{"formula": "adsorbate-free Mo(110)", "case": "surface Mo atom (bonded to 10 Mo, and to F of the adsorbate; level with the adsorbate-free surface's top heavy atom; one of 3 alike) beside adsorbed atomic F, coverage 0.89 per nm²", "xc": "r2SCAN on r2SCAN+rVV10 geometries", "Bader atomic charge q(Mo) in the electronic ground state [e]": 0.13, "Bader charge of Mo with the core hole (hole charge included) [e]": -0.27}